hexagonal ZnLiC$_{12}$ [P6/mmm] was studied in r2SCAN, where its density of states within about 0.4 eV of the Fermi energy equals 0.127 states/eV per atom.
Within TPSS, hexagonal Zn$_{2}$Ti [P6$_{3}$/mmc] is found to have a density of states within about 0.4 eV of the Fermi energy of 0.659 states/eV per atom, a near-E$_{F}$ spin polarization of -13.31 % and a maximum site-projected spin moment of 0.957 Bohr magnetons.